Formula; Case; Theory; Remark; Result
clean (0001) surface of β-Si3N4; "surface Si atom (bonded to 3 N, and to O of the adsorbate; 0.2 Å below the adsorbate-free surface's top heavy atom) beside intact adsorbed HCOOH, adsorbed at a surface density of 0.67 × 10¹⁴ per cm²"; r2SCAN ΔSCF on r2SCAN+rVV10 geometries; "its lab check passed, but had no case like this; the surface is metastable, as it has a lower form; at best metastable, as a reacted form is lower"; "Si 2p3/2 binding energy (referenced to the vacuum level of the adsorbate-free surface, calibrated to one measured line) 106.60 eV; XPS chemical shift of Si 2p3/2 from the substrate component -0.21 eV; Si 2p3/2 BE shift from the substrate line (initial-state part only) -0.41 eV; Si 2p3/2 final-state shift vs. the substrate line 0.20 eV"
a-SiO2 with CH3 bonded to surface Si at 4.1 groups/nm²; "surface Si atom (bonded to 4 O; 3.1 Å below the adsorbate-free surface's top heavy atom) beside reacted Hf(OiPr)4 (split into C9H21HfO3 (on O) and C3H7O (on Si)), adsorbed at a surface density of 0.34 × 10¹⁴ per cm²"; PBEsol ΔSCF on r2SCAN+rVV10 geometries; "its lab check passed, but had no case like this; one small patch, and a learned potential made the glass; other products may be lower"; "Si 2p3/2 binding energy (referenced to the vacuum level of the adsorbate-free surface, calibrated to one measured line) 107.87 eV; XPS chemical shift of Si 2p3/2 from the substrate component 0.04 eV"
Si0.5Ge0.5(100), with OH on each dimer's Si and H on its Ge, on alternate sides of the row; "surface Si atom (bonded to Si and 2 Ge, and to C of the adsorbate; 1.5 Å below the adsorbate-free surface's top heavy atom) beside reacted AlMe3 (split into C2H7AlO (with OH from the slab, with no bond to the surface) and CH3 (on Si)), coverage 0.82 per nm²"; HSE06 ΔSCF on r2SCAN+rVV10 geometries; "its lab check passed, but had no case like this; one random arrangement of the alloy; other products may be lower"; "Si 2p3/2 binding energy (referenced to the vacuum level of the adsorbate-free surface, calibrated to one measured line) 104.00 eV; XPS chemical shift of Si 2p3/2 from the substrate component 0.27 eV"
bare Si(100) in the p(2×2) buckled-dimer reconstruction; "surface Si atom (bonded to 3 Si, and to N of the adsorbate; 0.2 Å below the adsorbate-free surface's top heavy atom) beside reacted Ta(NtBu)(NEt2)3 (split into C12H29N3Ta (on Si) and C4H10N (on Si)), adsorbed at a surface density of 0.42 × 10¹⁴ per cm²"; HSE06 ΔSCF on r2SCAN+rVV10 geometries; "its lab check passed, but had no case like this; other products may be lower"; "Si 2p3/2 binding energy (referenced to the vacuum level of the adsorbate-free surface, calibrated to one measured line) 104.43 eV; XPS chemical shift of Si 2p3/2 from the substrate component 0.13 eV"
hydroxylated anatase TiO2(001), with 4.7 terminal OH per nm²; "Si atom (in Cl3Si; bonded to 3 Cl, and to O of the surface) of the adsorbed product of the step O-H* + SiCl4 → O-SiCl3* + HCl, coverage 0.78 per nm²"; HSE06 ΔSCF on r2SCAN+rVV10 geometries; "its lab check passed, but had no case like this; the real surface's full reconstruction is left out; the product may have lower forms"; Si 2p3/2 binding energy (referenced to the vacuum level of the adsorbate-free surface, calibrated to one measured line) 108.86 eV
clean wurtzite ZnO(10-10); "Si atom (in H2ISi; bonded to 2 H and I, and to O of the surface) of reacted SiH2I2 (split into H2ISi (on O and Zn) and I (on Zn)), adsorbed at a surface density of 0.75 × 10¹⁴ per cm²"; r2SCAN ΔSCF on r2SCAN+rVV10 geometries; "its lab check passed, but had no case like this; other products may be lower"; Si 2p3/2 binding energy (referenced to the vacuum level of the adsorbate-free surface, calibrated to one measured line) 107.03 eV
bare 4H-SiC(11-20); "surface Si atom (bonded to 3 C, and to O of the adsorbate; 0.1 Å below the adsorbate-free surface's top heavy atom) beside intact adsorbed MeOH, coverage 0.93 per nm²"; r2SCAN ΔSCF on r2SCAN+rVV10 geometries; at best metastable, as a reacted form is lower; "Si 2p3/2 binding energy (referenced to the vacuum level of the adsorbate-free surface, calibrated to one measured line) 105.74 eV; XPS chemical shift of Si 2p3/2 from the substrate component 0.21 eV; Si 2p3/2 BE shift from the substrate line (initial-state part only) -0.04 eV; Si 2p3/2 final-state shift vs. the substrate line 0.25 eV"
uncovered (111) face of CoSi2 with a terminal silicon–cobalt–silicon trilayer; "surface Si atom (bonded to 3 Co and 3 Si, and to Cl and Mo of the adsorbate; 0.2 Å below the adsorbate-free surface's top heavy atom) beside intact adsorbed MoCl5, adsorbed at a surface density of 0.91 × 10¹⁴ per cm²"; r2SCAN ΔSCF on r2SCAN+rVV10 geometries; "its lab check passed, but had no case like this; at best metastable, as a reacted form is lower"; "Si 2p3/2 binding energy (referenced to the Fermi level, calibrated to one measured line) 99.35 eV; XPS chemical shift of Si 2p3/2 from the substrate component -0.04 eV; Si 2p3/2 BE shift from the substrate line (initial-state part only) 0.07 eV; Si 2p3/2 final-state shift vs. the substrate line -0.11 eV"
clean (0001) face of Al2O3 in the alpha phase; Si atom (bonded to 3 O of the surface) of reacted SiCl2 (split into Si (on O) and 2 × Cl (on Al)), adsorbed at a surface density of 0.73 × 10¹⁴ per cm²; r2SCAN ΔSCF on r2SCAN+rVV10 geometries; "its lab check passed, but had no case like this; other products may be lower"; Si 2p3/2 binding energy (referenced to the vacuum level of the adsorbate-free surface, calibrated to one measured line) 106.33 eV
clean Ta(110); Si atom (bonded to 4 Ta of the surface) of reacted Si2Cl6 (split into ClSi (on Ta), 5 × Cl (on Ta) and Si (on Ta)), adsorbed at a surface density of 0.81 × 10¹⁴ per cm²; PBEsol ΔSCF on r2SCAN+rVV10 geometries; "its lab check passed, but had no case like this; other products may be lower"; Si 2p3/2 binding energy (referenced to the Fermi level, calibrated to one measured line) 98.12 eV
hydroxylated bixbyite In2O3(111) surface with 3.4 bridging OH groups per nm²; "Si atom (in Cl5Si2; bonded to 3 Cl and Si) of the adsorbed product of the step O-H* + Si2Cl6 → O-Si(SiCl3)Cl2* + HCl (SiCl3 = trichlorosilyl), adsorbed at a surface density of 0.56 × 10¹⁴ per cm²"; HSE06 ΔSCF on r2SCAN+rVV10 geometries; "its lab check passed, but had no case like this; the product may have lower forms"; Si 2p3/2 binding energy (referenced to the vacuum level of the adsorbate-free surface, calibrated to one measured line) 106.98 eV
clean Mo(110); Si atom (bonded to H and Cl, and to 3 Mo of the surface) of intact adsorbed SiH3Cl, adsorbed at a surface density of 0.89 × 10¹⁴ per cm²; PBEsol ΔSCF on r2SCAN+rVV10 geometries; "its lab check passed, but had no case like this; at best metastable, as a reacted form is lower"; Si 2p3/2 binding energy (referenced to the Fermi level, calibrated to one measured line) 100.71 eV